| crystal | space group | method | remark | alloy formation enthalpy from the P-3m1 parent compounds RuCo2 and RuRh2 [meV/atom] |
|---|---|---|---|---|
| Ru2CoRh3 | P3m1, No. 156 | PBEsol | doubtful: the cell and its end members may not have kept one structure | 12.87 |